- AlH3(N(CH3)3) adsorbed on Al-terminated θ-CuAl2(001) precovered with 1.1 dmap per nm², 1.83 nm² cell, dmap: 1-dimethylamino-2-propoxide: rev-vdW-DF2 (remark: the surface itself rearranges) d<sub>min</sub>(Al–Cu), adsorbate Al to surface Cu 2.60 Å, shortest adsorbate-surface Al-Al bond length 2.62 Å, d<sub>min</sub>(H–Al), adsorbate H to surface Al 1.74 Å, d(Al–N) in the adsorbate 2.16 Å, d(C–N) in the adsorbate 1.48 Å, longest Al-H bond length in the adsorbate 1.82 Å